Na on Cu's site next to Zn on Cu's site in Cu2O (space group Pn-3m) (in its lowest form at each charge) was studied in HSE (remark: the supercell may bias an open shell's anisotropy; not checked against measurements), where its Fermi level above EV at which the stable charge state changes between 0 and -1, for a hydrostatic volume change of +1.5% equals 1.841 eV, its charge transition level ε(0/-1) relative to the VBM at -2% biaxial strain in the (001) plane, most favorable defect orientation equals 1.769 eV, its charge transition level ε(0/-1) relative to the VBM at +2% biaxial strain in the (001) plane, most favorable defect orientation equals 1.731 eV, its (0/-1) charge transition level above the VBM at -1% strain under uniaxial stress along [110], most favorable defect orientation equals 1.807 eV and its (0/-1) charge transition level above the VBM at +1% strain under uniaxial stress along [110], most favorable defect orientation equals 1.811 eV.